Q: What does DFT-r2SCAN give for Co₂Fe₁₃ (C2/m, #12)?
A: The saturation magnetic polarisation J_s is 2.54 T and the Fermi-level spin polarization is -63 %.

Q: What does DFT-r2SCAN give for Ga₂Ru₃La (P6/mmm, #191)?
A: The La 5d projected DOS at the Fermi level (states/eV per La atom) is 0.47, the La 4f projected DOS at the Fermi level (states/eV per La atom) is 0.072, the Ru 4d projected DOS at the Fermi level (states/eV per Ru atom) is 0.93, the Ga 4s projected DOS at the Fermi level (states/eV per Ga atom) is 0.038 and the Ga 4p projected DOS at the Fermi level (states/eV per Ga atom) is 0.27.